r2SCAN run on Be2ThB6 (space group No. 71) finished: density = 6.41 g/cm³, cohesive energy = 5.85 eV/atom, states at Fermi level = 0.192 per eV per atom